compound & system & method & smallest bond length between N of the adsorbate and Ru of the surface [angstrom] & intra-adsorbate N–H bond length [angstrom] & d(N–N) in the adsorbate [angstrom] \\
\hline
NH2NH on Ru(0001) with 1.3 cod nm⁻² preadsorbed & 1.59 nm² cell, cod: 1,5-cyclooctadiene & rev-vdW-DF2 & 2.12 & 1.03 & 1.45 \\